| formula | case | method | remark | result |
|---|---|---|---|---|
| MoI4(a) → MoI3(a) + I(a) on the Si-terminated (110) face of Mo3Si | - | r²SCAN+rVV10//rev-vdW-DF2 | the same calculation in rev-vdW-DF2 missed its lab check; it probably has a faster way to split | activation energy (E_a) relative to the adsorbed reactant state 0.30 eV; apparent activation energy relative to the gas-phase reactant -3.51 eV |
| gaseous LaCl2(NMe2) | name: dichloro(dimethylamido)lanthanum | ωB97M-V//ωB97X-D3(BJ) | not checked against measurements | IE_v 8.39 eV; AIE 7.60 eV; VEA 0.74 eV; adiabatic electron affinity (EA_a) 0.87 eV; first VDE of the corresponding monoanion 0.98 eV |
| amorphous InGaZnO4 | In atom (bonded to 6 O; 3.64 Å from the defect) at an O vacancy (charge +2; the missing O was bonded to 2 In and 1 Zn; nearest metals In at 1.9 Å, In at 2.3 Å, Zn at 2.4 Å, Ga at 3.4 Å and Ga at 3.5 Å) | r²SCAN | such values missed their lab check, which had only other elements; a learned potential made the glass; includes a lasting rearrangement of the glass | quadrupole coupling constant C_Q of ¹¹⁵In -329 MHz; asymmetry η_Q of the quadrupole coupling tensor 0.33 |
| gaseous tris(tert-butyl)aluminium (Al(tBu)3) | Al atom (bonded to 3 C), isolated gas-phase molecule | r²SCAN+rVV10 | - | aluminum–carbon bond length 2.00 Å |